First-principles data

According to r²SCAN+rVV10, C14H6Cl2CuN2O8 (P-1) has a gap slope with pressure of -62.4 meV/GPa, a calculated gap slope with log volume of 0.88 eV, a calculated least direct gap slope with log volume of 0.85 eV and a hydrostatic bulk modulus of 14.1 GPa. At the r2SCAN level, SrCuH3 (Cmc21) shows an electron effective mass of 0.62 m_e. According to r2SCAN, La2Rh3Ge (R-3m) has a states at the Fermi level per eV per atom of its element (La 5d) of 0.40, a states at the Fermi level per eV per atom of its element (La 4f) of 0.073, a states at the Fermi level per eV per atom of its element (Rh 4d) of 0.33, a states at the Fermi level per eV per atom of its element (Ge 4s) of 0.040 and a states at the Fermi level per eV per atom of its element (Ge 4p) of 0.35. At the r2SCAN level, MoCrIr6 (P-6m2) shows a plasma frequency of 5.23 eV, a rms Fermi velocity of 4.86 ×10⁵ m/s, a resistivity times mean free path of 9.48 ×10⁻¹⁶ Ω m², a lowest plasma frequency of 4.99 eV, a highest plasma frequency of 5.69 eV and a resistivity times mean free path along best axis of 7.80 ×10⁻¹⁶ Ω m². According to r²SCAN+rVV10 shifted to the HSE06 gap, RbAuThTe3 (Cmcm) has a refractive index at 589 nm (along a) of 3.46, a refractive index at 589 nm (along b) of 3.14 and a refractive index at 589 nm (along c) of 3.45. At the r2SCAN level, SrYAgS3 (P21/m) shows a distance to the next valence band of 0.32 eV. According to r2SCAN, Y2Ir3ZnSi4 (P-4m2) has a colour CIELAB (L*) of 76, a colour CIELAB (a*) of 2, a colour CIELAB (b*) of 12 and a colour CIELAB (C*) of 13. At the r2SCAN level, La3Ru2Si4 (C2/m) shows a resistivity times mean free path along worst axis of 37.2 ×10⁻¹⁶ Ω m². According to r²SCAN+rVV10, BaCuAmSe3 (Cmcm) has a states at Fermi level with spin-orbit coupling of 0.66 per eV per atom. At the r2SCAN level, ScCo2B6 (Immm) shows a volume of 8.3 Å³/atom. According to r²SCAN+rVV10, Au2BiTe (R-3m) has a states at Fermi level with spin-orbit coupling of 0.46 per eV per atom. According to r2SCAN, Na5PuO6 (C2/m) has a bulk over shear modulus of 1.52, a longitudinal sound speed of 4.78 km/s, a transverse sound speed of 2.83 km/s, a mean sound speed of 3.14 km/s, a Debye temperature of 400 K and a minimum lattice thermal conductivity of 1.1 W/(m K). At the r2SCAN level, MgZr4Pd (P4/mmm) shows a plasma frequency of 3.21 eV, a rms Fermi velocity of 3.29 ×10⁵ m/s, a resistivity times mean free path of 17.0 ×10⁻¹⁶ Ω m², a lowest plasma frequency of 2.59 eV, a highest plasma frequency of 3.48 eV and a resistivity times mean free path along best axis of 14.1 ×10⁻¹⁶ Ω m². According to r2SCAN, La2IrZn3Ga4 (P-4m2) has a field gradient Vzz (La) of -3.88 ×10²¹ V/m², a field gradient's asymmetry (La) of 0.01, a quadrupole coupling size (La) of 19.3 MHz and a highest NQR line (La) of 4.15 MHz. According to r²SCAN+U+rVV10 shifted to the HSE06 gap, Cd5MnBr12 (C2/m) has a refractive index at long wavelengths of 1.99, an electronic permittivity of 3.95, a refractive index at 589 nm of 2.04, a birefringence at long wavelengths of 0.034, a birefringence at 589 nm of 0.036 and a Abbe number of 26. At the r²SCAN+U level, Ba5Y8Ni4O21 (I4/m) shows a nearest neighbours (Ni–O) of 2.00 Å, a nearest neighbours (Y–O) of 2.27 Å and a nearest neighbours (Ba–O) of 2.69 Å. According to r2SCAN, Ni3Zn2Sn2 (R3m) (remark: metallic, and in good metals electrons carry most of the heat) has a bulk over shear modulus of 3.85, a longitudinal sound speed of 4.50 km/s, a transverse sound speed of 1.98 km/s, a mean sound speed of 2.23 km/s, a Debye temperature of 270 K and a minimum lattice thermal conductivity of 0.78 W/(m K). At the r2SCAN level, Pd3Bi2Se (C2/c) shows a unscreened plasma energy of free electrons of 3.53 eV, a least unscreened plasma energy over polarisations of 2.64 eV, a lowest plasmon of 15.72 eV, a plasmonic quality −ε1/ε2 at 633 nm of 0.41, a sunlight absorbed by an opaque piece of 33 % and a daylight through a 10 nm film of 19 %. According to r2SCAN, Sr3MgSb2O9 (P-3m1) has a field gradient Vzz (Mg) of -0.21 ×10²¹ V/m², a field gradient's asymmetry (Mg) of 0.00, a quadrupole coupling size (Mg) of 1.03 MHz, a highest NQR line (Mg) of 0.308 MHz, a field gradient Vzz (Sb) of 5.18 ×10²¹ V/m² and a field gradient's asymmetry (Sb) of 0.00. At the r²SCAN+rVV10 shifted to the HSE06 gap level, C2H4CdN8O2 (P-1) shows an onset of direct absorption at 1 per μm of 5.21 eV, a calculated onset above band gap of 0.36 eV, an onset of direct absorption at 10 per μm of 5.38 eV, a direct absorption at 589 nm of 0.00 per μm and an efficiency of an ideal solar cell 0.5 μm thick by direct absorption of 0.0 %. According to r²SCAN+rVV10, Sr2Au2Bi (P4/mbm) has a plasma frequency of 4.74 eV, a rms Fermi velocity of 7.65 ×10⁵ m/s, a resistivity times mean free path of 17.5 ×10⁻¹⁶ Ω m², a lowest plasma frequency of 4.54 eV, a highest plasma frequency of 5.13 eV and a resistivity times mean free path along best axis of 15.4 ×10⁻¹⁶ Ω m². According to r2SCAN, YRh4In6 (I-42m) has an interband ε2 (3 eV) of 12 and an interband ε2 (5 eV) of 6.9. According to r2SCAN, Zr4InAsN2 (P-6m2) has a reflectance (450 nm) of 54 %, a reflectance (550 nm) of 52 %, a reflectance (633 nm) of 54 % and a reflectance (650 nm) of 54 %. According to r2SCAN, YMg2Ge (P4/mmm) has a reflectance (450 nm) of 60 %, a reflectance (550 nm) of 58 %, a reflectance (633 nm) of 52 % and a reflectance (650 nm) of 52 %.